Calculated properties

| Compound | Symmetry | System | Functional | Remark | Result |
|---|---|---|---|---|---|
| LiMgH3 | R3c | +1.5% shear strain between [11-20] and [1-100] | PET-MAD-S 1.6+D3(BJ) (machine-learned potential) | - | energy relative to the unstrained cell 0.233 meV/atom; shear stress 0.536 GPa |
| InAl3P3Sb | P3m1 | - | MACE-MPA-0 (machine-learned potential) | without LO-TO splitting | highest zone-center phonon frequency 431 cm⁻¹ |
| SrSe2 | C2/c | - | PBE0 | - | computed band gap 2.21 eV |
| Sr2ScO4 | I4/mmm | - | HSE12s | - | bulk modulus 115 GPa |